Simulation summary

At the ωB97X-D3(BJ) level, gaseous Ti(GeH3)(NMe2)3⁻ (doublet, anion of: tris(dimethylamido)(germyl)titanium) shows a distance between Ti and Ge of 2.680 Å, a shortest Ti–N bond length (central atom to ligand) of 1.955 Å, a longest center-to-ligand Ti–N distance of 1.973 Å, a min ∠Ge-Ti-N of 108 °, a maximum bond angle θ(Ge-Ti-N) of 109 ° and a smallest ∠(N–Ti–N) of 109 °.